| Formula | Space group | Case | Method | Closest platinum–oxygen distance, charge state +3 [Å] | Δr(Pt) from the lattice site, q = +3 [Å] | Closest platinum–oxygen distance, charge state 0 [Å] | Δr(Pt) from the lattice site, q = 0 [Å] | Closest platinum–oxygen distance, charge state -2 [Å] | Δr(Pt) from the lattice site, q = -2 [Å] |
|---|---|---|---|---|---|---|---|---|---|
| tetragonal zirconia | P4₂/nmc | Pt replacing Zr (PtZr) | HSE06 hybrid DFT | 1.91 | 0.31 | 1.97 | 0.42 | 1.96 | 1.13 |